Calculated properties

* otherwise H-covered Si(001)-2×1, reaction H2O(g) → OH* + H* (dissociative adsorption) at neighbouring atoms of two dimers in one row (bare Si and bare Si), 2.36 nm² cell: r2SCAN+rVV10 change in activation energy on including ZPE, with the adsorbed state as the initial state -0.12 eV, zero-point vibrational contribution to the energy of the activated complex, relative to the separated reactants -0.04 eV, ΔZPE_ads before reaction 0.08 eV, zero-point vibrational contribution to the energy of reaction, with the separated reactants as the zero of energy and the product as the final state 0.01 eV
* CoAl (Pm-3m), free-standing 1.2 nm thick (110) film, 6 atomic layers, with 8.9 N atoms/nm² adsorbed in an ordered layer on the top face, 300 K, current along [001], by projection on atomic spheres: PBEsol (remark: the adsorbed layer is unstable against desorbing as molecules) layer-resolved ballistic conductance fraction (layer 6 from the top, mixed Al–Co plane) 25.1 %
* a-InGaZnO (In:Ga:Zn = 1:3:2), Zn atom (neighbours O at 1.91, 1.97, 2.00 and 2.31 Å; nearest metal Ga at 2.82 Å; 2.06 Å from the defect) at an O vacancy (charge +1; the missing O was bonded to 2 Ga and 1 Zn; nearest metals Ga at 1.8 Å, Ga at 1.8 Å, Zn at 2.1 Å, Ga at 2.9 Å and Zn at 3.5 Å): HSE06 on r2SCAN geometries (remark: a learned potential made the glass; this form is never the stable one in HSE06) s-projected atomic spin population (PAW sphere) -0.001 electrons, α minus β p-electron population in the atom's PAW sphere 0.011 electrons, net spin of d character in the atom's projector augmented-wave sphere 0.012 electrons
* transition state for diffusion of O into the Ru/Si-terminated CsCl-type RuSi(110) surface, 1.4 O atoms/nm², between its most stable site on the surface and that up to 2.15 Å deep: rev-vdW-DF2 greatest distance moved by a host atom 1.03 Å, host-lattice distortion energy E_dist 2.29 eV
* IGZO (P2/m), Al dopant on a Ga site paired with a N dopant on an O site, Ga and Zn ordered in rows, charge +2, C1 but nearly Cs symmetry, local vibrational mode: the highest of 4 found about its light atoms, mainly a stretch of O-N: r2SCAN (remark: its lab check passed, but had no case like this; the defect has a further local mode, which wasn't calculated) harm. freq. 996 cm-1, harmonic vibrational frequency with the defect's ¹⁴N replaced by ¹⁵N 979 cm-1, harmonic frequency ω with an O atom 1.40 Å away from the defect's N labeled as ¹⁸O instead of ¹⁶O 971 cm-1
* ruthenium (P63/mmc), unsupported (11-20) film with a thickness of 0.27 nm, made, 2 atomic layers: RPBE on rescaled r2SCAN geometries (remark: not checked against measurements) energy ΔE above the bulk crystalline phase (T = 0 K) 1.644 eV atom⁻¹, excess energy per unit nominal surface area at 0 K 2.58 J m⁻²
* alpha-alumina, C dopant on an Al site paired with an Al vacancy, charge -3, C3 symmetry, local vibrational mode: the 2nd highest of 2: HSE06 at r2SCAN's lattice (remark: its lab check passed, but had no case like this) harm. freq. 988 cm-1
* alpha-calcium fluoride, Sn dopant on a Ca site: G0W0@r2SCAN + r2SCAN relaxation energies (remark: an unsure finite-size correction; the host's gap may be too narrow; not converged with the cell's size; not checked against measurements) (-3/-2) CTL above the VBM 9.94 eV, (-4/-3) CTL above the VBM 10.68 eV